DFT results

dissociation of adsorbed HCHO to adsorbed CH2 and O on Ir(111) with 3.1 preadsorbed acetylacetonate ligands per nm², 1.61 nm² cell, acac: acetylacetonate / harmonic transition-state theory on RPBE//rev-vdW-DF2 (remark: the layer rearranges into a higher form than its reference, and a lower one may exist; the layer has a lower arrangement that the search missed; the barrier may be too high, as the path starts above the reactants' lowest state; the search may have missed a lower arrangement of the layer; the reactant is unbound in this method, so this means little) / log10 k_fwd (s⁻¹) at 200 °C -6.5 / log10 k_fwd (s⁻¹) at 300 °C -3.1 / log10 k_fwd (s⁻¹) at 400 °C -0.7